DFT results

At the r²SCAN on r²SCAN+rVV10 geometries level, a surface O atom (bonded to 2 Zr, and to W of the adsorbate; 0.2 Å above the adsorbate-free surface's top heavy atom) beside reacted WCl6 (split into Cl5W (on O and Zr) and Cl (on Zr)) on pristine (-111) facet of m-ZrO<sub>2</sub> (adsorbed at a surface density of 0.75 × 10¹⁴ per cm²) (remark: other products may be lower; less sure, as electrons probably drifted into a level that the hole pulls down) shows a Bader atomic charge q(O) in the core-hole final state, hole charge counted of -0.71 e. According to DFT-r2SCAN, a N atom occupying an O lattice site paired with a Li atom occupying a Ga lattice site in monoclinic gallium sesquioxide (charge +3, O position with CN 3 and d(O–Ga) = 1.84–1.94 Å, plus Ga position with CN 4 and d(Ga–O) = 1.84–1.87 Å) has a Bader partial charge q on one oxygen atom lying 1.4 Å from the defect center of -0.67 e, a Bader partial charge q on one oxygen atom lying 1.8 Å from the defect center of -0.62 e, a Bader partial charge q on one oxygen atom lying 2.2 Å from the defect center of -1.32 e, a Bader partial charge q on one oxygen atom lying 2.7 Å from the defect center of -1.31 e, a Bader partial charge q on one gallium atom lying 2.7 Å from the defect center of 1.88 e and a Bader partial charge q on one oxygen atom lying 2.9 Å from the defect center of -1.30 e. According to DFT-r2SCAN, Ba on Hf's site next to interstitial F in monoclinic HfO2 [P21/c] (charge -1, on the O site with 3 Hf at 2.04 to 2.14 Å, atom: O with 1 O at 1.49 Å, 3 Hf at 2.11 to 2.84 Å and 1 Ba at 2.70 Å, part of the defect) has a ground-state Bader charge of O of -0.68 e. According to r²SCAN on r²SCAN+rVV10 geometries, a surface O atom (bonded to H and Si, and to Al of the adsorbate; level with the adsorbate-free surface's top heavy atom) beside the adsorbed product of the step O-AlEt2* → O-Al(CH2CH2)* + C2H6 (earlier: AlEt3 monomer binds at O-H and loses Et as C2H6) on α-cristobalite SiO<sub>2</sub> (101) with silanol number α<sub>OH</sub> = 4.9 nm⁻² (single silanols) (adsorbed at a surface density of 0.61 × 10¹⁴ per cm²) (remark: the product may have lower forms) has a ground-state Bader charge of O of -1.53 e and a Bader atomic charge q(O) in the core-hole final state, hole charge counted of -0.95 e. According to r²SCAN on r²SCAN+rVV10 geometries, an O atom (bonded to 2 H, and to Ti of the surface; donating 2 H bonds to O) of intact adsorbed H2O on pristine anatase TiO<sub>2</sub>(101) (adsorbed at a surface density of 0.86 × 10¹⁴ per cm²) has a ground-state Bader charge of O of -1.28 e, a Bader atomic charge q(O) in the core-hole final state, hole charge counted of -0.82 e and an extra electrons in the adsorbate's Bader volumes with the core hole relative to the ground state (overestimate of charge transfer) of 0.17. At the r²SCAN on r²SCAN+rVV10 geometries level, a surface O atom (bonded to H and Zn, and to Al of the adsorbate; donating an H bond to O; 0.7 Å above the adsorbate-free surface's top heavy atom) beside reacted AlMe3 (split into C2H6Al (on O) and CH3 (on Zn)) on hydroxylated wurtzite ZnO(0001), with 5.6 bridging OH per nm² (coverage 0.92 per nm²) (remark: the slab has an unscreened polarization field; other products may be lower) shows a ground-state Bader charge of O of -1.46 e and a Bader atomic charge q(O) in the core-hole final state, hole charge counted of -0.91 e.